Simulation summary

| compound | symmetry | theory | result |
|---|---|---|---|
| Ta4MoRh | P4/mmm | r2SCAN | 5d orbital population per Ta atom (occupied states) 3.9; normalized first moment of the occupied Ta 5d projected density of states about EF -2.46 eV; 4d orbital population per Mo atom (occupied states) 5.3; normalized first moment of the occupied Mo 4d projected density of states about EF -2.16 eV; 4d orbital population per Rh atom (occupied states) 8.2; normalized first moment of the occupied Rh 4d projected density of states about EF -3.71 eV |
| Ir5PtRh4 | C2/m | r2SCAN | 4d orbital population per Rh atom (occupied states) 8.2; normalized first moment of the occupied Rh 4d projected density of states about EF -3.19 eV; 5d orbital population per Ir atom (occupied states) 7.8; normalized first moment of the occupied Ir 5d projected density of states about EF -3.88 eV; 5d orbital population per Pt atom (occupied states) 8.8; normalized first moment of the occupied Pt 5d projected density of states about EF -4.05 eV |
| C11H7NO6 | P-1 | r2SCAN+rVV10 | 2p orbital population per C atom (occupied states) 2.6; mean energy of the filled carbon 2p states measured from the valence band edge -5.19 eV; 1s orbital population per H atom (occupied states) 0.7; mean energy of the filled hydrogen 1s states measured from the valence band edge -5.40 eV; 2p orbital population per O atom (occupied states) 4.4; mean energy of the filled oxygen 2p states measured from the valence band edge -3.78 eV |
| FeC2O4·2H2O | C2/c | r2SCAN+U+rVV10 | 2p orbital population per O atom (occupied states) 4.8; mean energy of the filled oxygen 2p states measured from the valence band edge -5.28 eV |
| Cr4Co8Al3Ge | R-3m | r2SCAN | 4s orbital population per Ge atom (occupied states) 1.4; normalized first moment of the occupied Ge 4s projected density of states about EF -9.95 eV; 4p orbital population per Ge atom (occupied states) 3.2; normalized first moment of the occupied Ge 4p projected density of states about EF -4.52 eV |
| Bi3Sb2Sc6Te | C2/m | r2SCAN+rVV10 | 5s orbital population per Sb atom (occupied states) 1.6; normalized first moment of the occupied Sb 5s projected density of states about EF -9.81 eV; 5p orbital population per Sb atom (occupied states) 4.1; normalized first moment of the occupied Sb 5p projected density of states about EF -2.93 eV; 5s orbital population per Te atom (occupied states) 1.7; normalized first moment of the occupied Te 5s projected density of states about EF -12.65 eV |
| F8OSb2 | C2/m | r2SCAN+rVV10 | 5s orbital population per Sb atom (occupied states) 0.6; mean energy of the filled antimony 5s states measured from the valence band edge -8.57 eV; 5p orbital population per Sb atom (occupied states) 0.9; mean energy of the filled antimony 5p states measured from the valence band edge -5.26 eV; 2p orbital population per O atom (occupied states) 5.2; mean energy of the filled oxygen 2p states measured from the valence band edge -1.33 eV |
| C18H10F4I2OS | P-1 | r2SCAN+rVV10 | 2p orbital population per C atom (occupied states) 2.7; mean energy of the filled carbon 2p states measured from the valence band edge -4.81 eV; 1s orbital population per H atom (occupied states) 0.7; mean energy of the filled hydrogen 1s states measured from the valence band edge -5.60 eV; 2p orbital population per O atom (occupied states) 4.8; mean energy of the filled oxygen 2p states measured from the valence band edge -2.83 eV |
| Mn2NiPtSb2 | R3m | r2SCAN | 5s orbital population per Sb atom (occupied states) 1.7; normalized first moment of the occupied Sb 5s projected density of states about EF -10.14 eV; 5p orbital population per Sb atom (occupied states) 3.8; normalized first moment of the occupied Sb 5p projected density of states about EF -3.91 eV |
| Cs2Ac2Ti3O10 | I4/mmm | r2SCAN | 5p orbital population per Cs atom (occupied states) 5.9; mean energy of the filled cesium 5p states measured from the valence band edge -7.02 eV; 6d orbital population per Ac atom (occupied states) 1.0; mean energy of the filled actinium 6d states measured from the valence band edge -2.56 eV; 5f orbital population per Ac atom (occupied states) 0.4; mean energy of the filled actinium 5f states measured from the valence band edge -2.02 eV |
| RhSnTh | P-62m | r2SCAN | 5s orbital population per Sn atom (occupied states) 1.3; normalized first moment of the occupied Sn 5s projected density of states about EF -8.08 eV; 5p orbital population per Sn atom (occupied states) 2.7; normalized first moment of the occupied Sn 5p projected density of states about EF -3.14 eV |
| Eu2NbO6Yb | P21/c | r2SCAN | 4f orbital population per Yb atom (occupied states) 13.4; mean energy of the filled ytterbium 4f states measured from the valence band edge -1.20 eV; 4d orbital population per Nb atom (occupied states) 2.5; mean energy of the filled niobium 4d states measured from the valence band edge -6.39 eV; 2p orbital population per O atom (occupied states) 4.9; mean energy of the filled oxygen 2p states measured from the valence band edge -4.90 eV |
| AgNa4 | I41/a | r2SCAN | 4d orbital population per Ag atom (occupied states) 10; normalized first moment of the occupied Ag 4d projected density of states about EF -4.74 eV |
| FeSb2Ti5 | I4/mcm | r2SCAN | 3d orbital population per Ti atom (occupied states) 3.0; normalized first moment of the occupied Ti 3d projected density of states about EF -1.49 eV; 3d orbital population per Fe atom (occupied states) 6.7; normalized first moment of the occupied Fe 3d projected density of states about EF -2.56 eV; 5s orbital population per Sb atom (occupied states) 1.5; normalized first moment of the occupied Sb 5s projected density of states about EF -10.46 eV |
| Al2BaIrZn | P4/mmm | r2SCAN | 5p orbital population per Ba atom (occupied states) 5.9; normalized first moment of the occupied Ba 5p projected density of states about EF -14.08 eV; 5d orbital population per Ir atom (occupied states) 8.3; normalized first moment of the occupied Ir 5d projected density of states about EF -3.72 eV; 3d orbital population per Zn atom (occupied states) 10; normalized first moment of the occupied Zn 3d projected density of states about EF -7.42 eV |
| Ga3Ti7 | C2/m | r2SCAN | 3d orbital population per Ti atom (occupied states) 2.9; normalized first moment of the occupied Ti 3d projected density of states about EF -1.32 eV; 4s orbital population per Ga atom (occupied states) 1.2; normalized first moment of the occupied Ga 4s projected density of states about EF -6.82 eV; 4p orbital population per Ga atom (occupied states) 2.7; normalized first moment of the occupied Ga 4p projected density of states about EF -2.51 eV |
| Cs2S2 | Immm | r2SCAN+rVV10 | 5p orbital population per Cs atom (occupied states) 6.0; mean energy of the filled cesium 5p states measured from the valence band edge -8.62 eV; 3p orbital population per S atom (occupied states) 4.9; mean energy of the filled sulfur 3p states measured from the valence band edge -2.19 eV |
| Cl6MoTl2 | I4/mmm | r2SCAN+U+rVV10 | 6s orbital population per Tl atom (occupied states) 2.0; mean energy of the filled thallium 6s states measured from the valence band edge -3.14 eV; 6p orbital population per Tl atom (occupied states) 0.7; 4d orbital population per Mo atom (occupied states) 4.4; 3p orbital population per Cl atom (occupied states) 5.4; mean energy of the filled chlorine 3p states measured from the valence band edge -2.24 eV |
| CoPd2Rb2S4 | Fmmm | r2SCAN+rVV10 | 3p orbital population per S atom (occupied states) 4.7; mean energy of the filled sulfur 3p states measured from the valence band edge -3.70 eV |
| InGe2TaO8 | I-4m2 | r2SCAN | 5s orbital population per In atom (occupied states) 0.5; mean energy of the filled indium 5s states measured from the valence band edge -4.91 eV; 5p orbital population per In atom (occupied states) 0.7; mean energy of the filled indium 5p states measured from the valence band edge -3.28 eV; 4s orbital population per Ge atom (occupied states) 0.5; mean energy of the filled germanium 4s states measured from the valence band edge -6.93 eV |
| Ni2SbTe | P-3m1 | r2SCAN+rVV10 | 3d orbital population per Ni atom (occupied states) 8.9; normalized first moment of the occupied Ni 3d projected density of states about EF -2.00 eV; 5s orbital population per Sb atom (occupied states) 1.7; normalized first moment of the occupied Sb 5s projected density of states about EF -9.83 eV; 5p orbital population per Sb atom (occupied states) 3.4; normalized first moment of the occupied Sb 5p projected density of states about EF -4.10 eV |
| MgPdPt2 | P4/mmm | r2SCAN | 4d orbital population per Pd atom (occupied states) 9.4; normalized first moment of the occupied Pd 4d projected density of states about EF -3.00 eV; 5d orbital population per Pt atom (occupied states) 9.1; normalized first moment of the occupied Pt 5d projected density of states about EF -3.10 eV |
| Br5In2LiSn | Cmc21 | r2SCAN+rVV10 | 5s orbital population per In atom (occupied states) 1.9; mean energy of the filled indium 5s states measured from the valence band edge -2.56 eV; 5p orbital population per In atom (occupied states) 0.9; 5s orbital population per Sn atom (occupied states) 1.9; mean energy of the filled tin 5s states measured from the valence band edge -5.55 eV; 5p orbital population per Sn atom (occupied states) 1.5 |
| BiGeO6Sb | P312 | r2SCAN | 2p orbital population per O atom (occupied states) 5.0; mean energy of the filled oxygen 2p states measured from the valence band edge -3.18 eV |